Calculations on an O vacancy near the interface of HfSiO4 on Si(001) (2.7 Å into the amorphous HfSiO4 from interface 1, the upper (001) face of Si against HfSiO4, total charge 0, reaction: the O vacancy + H2 → 2 H on its cations) with HISS (remark: one path at one site in one model; an end point may not be fully relaxed; the path dips below its end; the end differs between HSE06 and r2SCAN; not checked against measurements) yield a ΔE$_{FS}$ vs. neutral site + H$_2$(g) of -0.78 eV.